DFT results

## monoclinic Nb2WO6(SeO3)2 (C2)
HSE06+D3 results
cell volume per atom: 14.0 Å³/atom

## rhombohedral Zr3Pb2C2 (0001) surface (R-3m)
r²SCAN+rVV10 results
surface energy: 0.47 J/m2

## rhombohedral yttrium oxide fluoride (0001) surface (R-3m)
r²SCAN+D4 results
IP: 6.74 eV

## scheelite hafnium germanate
r²SCAN results
ionisation energy of a hydrogen-like donor: 79.52 meV
donor Bohr radius: 5.6 angstrom
total (electronic + ionic) dielectric constant ε0 for screening of a point charge: 16.1